Computed values

## cubic GaAs, Ti<sub>Ga</sub>, net charge -1, total spin 1, approximate point group Td
HSE results
spin population summed over all As atoms: 0.12 electrons
spin population summed over all Ga atoms: 0.15 electrons
spin population summed over all Ti atoms: 1.73 electrons